Computed values

substrate-free ZrO2 film with a thickness of 6 cation layers, cut parallel to the (001) plane of the polar Pca21 crystal, polar axis c, with 2 × (F⁻ added on the positive face and O replaced by F on the negative face) per 27 Å² cell, faces named by its polarization as cut by HSE06 on r2SCAN+rVV10 geometries (remark: not checked against measurements; the film left that phase as it relaxed, and what it became depends on the search) → excess energy per surface area (mean of both faces, relative to the crystal and free HF and H2O at 0 K) -0.306 J/m², energy relative to the bulk monoclinic (P21/c) phase and free HF and H2O at 0 K -22.3 meV per cation, vacuum level at the polarization's positive face minus that at its negative face 0.00 eV
unsupported (100) nanosheet comprising 8 cationic layers of t-HfO2 (P42/nmc), indexed on a 3.6 × 3.6 × 5.2 Å cell, 2×1 cell, bare by PBEsol on r2SCAN+rVV10 geometries (remark: not checked against measurements; the film left that phase as it relaxed, and what it became depends on the search) → excess energy per surface area (mean of both faces, relative to the crystal) 1.229 J/m², energy relative to the bulk monoclinic (P21/c) phase 487.5 meV per cation, magnitude of the difference between its faces' vacuum levels 0.00 eV